First-principles data

Within r2SCAN ΔSCF, hydrogen at an interstitial site in 2H-tungsten(IV) selenide (2H polytype, at the measured lattice, charge +1, atom: W with 1 H at 1.91 Å and 6 Se at 2.52 to 2.55 Å, 1.9 Å from the defect) (remark: such values missed their lab check, which had only other elements) is found to have a W 4f core-level shift relative to the perfect crystal of 0.72 eV, an initial-state contribution to the W 4f core-level shift relative to the perfect crystal of 0.70 eV and a screening contribution to the W 4f binding-energy shift with respect to the pristine crystal of 0.02 eV.